Calculated properties

PBEsol on HSE06 geometries run on indium gallium zinc oxide in P2/m, No. 10, fluorine interstitial defect complexed with an aluminum-for-gallium substitution, Ga and Zn ordered in rows, charge 0, spin 1/2, about C1 symmetry, nucleus: Ga with 4 O at 1.83 to 1.87 Å, 1.83 Å from the atom with the most spin (remark: the isotropic part lacks core polarization) finished: Fermi contact term for ⁶⁹Ga = -68.4 MHz, b(⁶⁹Ga) (axial hf term, A∥ = a + 2b) = -0.94 MHz
HSE06 run on ZrTi2H4 in Fd-3m, r2SCAN structure (remark: its Fermi surface is small, so slight doping could change this greatly; this method found a gap on its coarse mesh, which may be false) finished: ρ₀λ product (constant mean free path approximation) = 647 ×10⁻¹⁶ Ω m²
HSE06 on r²SCAN geometries run on amorphous oxide of In and Ga in the atomic ratio 1:1, O atom (bonded to 1 In and 3 Ga at 1.85 to 2.58 Å), defect-free, quenched sample 2 (remark: such values missed their lab check; a learned potential made the glass) finished: ¹⁷O C_Q = -4.49 MHz
harmonic transition-state theory on r²SCAN+rVV10//rev-vdW-DF2 run on reaction Ir(acac)(CO)2* + O* → Ir(CO)2* + CH3C(O)2CHC(CH3)O* on Ir(111), acac: acetylacetonate (remark: the same calculation in rev-vdW-DF2 missed its lab check on barriers; the path may rise further; only an estimate, as no saddle converged) finished: log10(kf/s⁻¹) at 200 °C, per site at unit coverages = -8.7, log10(kf/s⁻¹) at 300 °C, per site at unit coverages = -4.8, log10(kf/s⁻¹) at 400 °C, per site at unit coverages = -2.1, base-10 logarithm of the per-site reverse rate constant in s⁻¹ at 300 °C and unit coverages = 0.1
LAK on r²SCAN geometries run on amorphous oxide of In and Zn in the atomic ratio 1:2, O atom (bonded to 4 In; 3.15 Å from the defect) at interstitial H (charge +1; as a hydroxyl; nearest metals Zn at 2.4 Å, Zn at 2.6 Å, Zn at 2.6 Å, In at 2.7 Å and In at 2.8 Å) (remark: such values missed their lab check; a learned potential made the glass) finished: ¹⁷O C_Q = 4.46 MHz
transition-state theory on r²SCAN+rVV10 run on amorphous Si3N4 with 4.3 NH2 and 4.3 NH per nm², reaction N-[C3H7Cl2Si]* + MoO2Cl2 → N-MoOCl2(O[C3H7Cl2Si])* at a full inhibitor layer of trichloro(propyl)silane (bound by Si(nPr)Cl3 + H* → SiC3H7Cl2* + HCl; 2.6 per nm²), less one molecule per cell,, 1.16 nm² cell, gas at 10 Pa (remark: not checked against measurements; an unconfirmed saddle; its edge-sharing tetrahedra may be unusually reactive; one patch of a glass that a learned potential made; the slab has a lower form; with estimated vibrations) finished: log10 of the prefactor of the reaction from the adsorbed state in s⁻¹ at 400 °C = 12.4, decadic logarithm of the rate coefficient in s⁻¹ for reaction out of the adsorbed state at 400 °C = -2.6
scalar-relativistic r²SCAN run on isolated neutral K–Mn atom pair, lowest electronic state found, the interaction energy over the bare nuclei's repulsion (remark: not checked against measurements) finished: screening function φ(3 Å) = 1.7e-05, screening function φ(3.25 Å) = -7.32e-05
HSE06 run on zinc-blende GeSi in F-43m, Se on Ge's site finished: (+/2+) level relative to the valence band maximum = 0.42 eV, (+/2+) level's depth below the conduction band minimum = 0.68 eV, (0/+) level relative to the valence band maximum = 0.78 eV, (0/+) level's depth below the conduction band minimum = 0.31 eV
r2SCAN run on polar orthorhombic (Pca21) Hf0.5Zr0.5O2 with Al on 12.5% of the cation sites, Si on 6.25% of the cation sites and compensating vacancies on 3.12% of the O sites, stress-free, one quasi-random Hf13Zr13Al4Si2O62 cell, single domain, axis 1 the long one and 3 along the polarization as counted from fluorite (remark: not checked against measurements; the polar phase is strongly distorted; uncertain, as one strain is very soft; functionals disagree widely) finished: piezoelectric coefficient d33 = -2.5 pm/V
HSE06 on r²SCAN geometries run on amorphous In-Ga-Zn-O (In:Ga:Zn = 2:1:1), Ga atom (bonded to 4 O; 3.29 Å from the defect) at an O vacancy (charge +2; the missing O was bonded to 2 In and 2 Zn; nearest metals Zn at 1.8 Å, Zn at 2.1 Å, In at 2.3 Å, In at 2.7 Å and Ga at 3.3 Å) (remark: such values missed their lab check; a learned potential made the glass; includes a lasting rearrangement of the glass) finished: quadrupole interaction constant C_Q of the ⁷¹Ga nucleus = -15.4 MHz
optB88-vdW//rev-vdW-DF2 run on the reaction ring-C5* → CCCCC* on Rh(111), ring-C5: a ring of bare carbon atoms (remark: the same calculation in rev-vdW-DF2 missed its lab check) finished: activation barrier relative to the adsorbed reactant = 0.25 eV
r2SCAN run on MgO in Fm-3m, vanadium (V, which isn't a vacancy) on Mg's site finished: closest vanadium–oxygen distance, charge state +1 = 2.03 Å, displacement of V from the lattice site in charge state +1 = 0.00 Å, closest vanadium–oxygen distance, charge state 0 = 2.15 Å, displacement of V from the lattice site in charge state 0 = 0.00 Å